MACE-MPA-0 (machine-learned potential) gives Mo2Co3Al (Cmmm) a V/N of 12.6 Å^3/atom. DFT-r2SCAN predicts that ordered GaSe0.75S0.25 (P63mc) (+2.4% strain applied along the [1-100] axis) has a harmonic average of the effective mass of holes over crystal directions of 0.340 m_0. DFT-HSE06 predicts that SnGeTe3 (P-31m) has a density of states within about 0.2 eV of the Fermi energy of 0.311 states/eV per atom. DFT-PBEsol predicts that GdSH (P4/nmm) (under an applied pressure of 6 GPa) has a magnetization M of 2.33 Bohr magnetons per atom.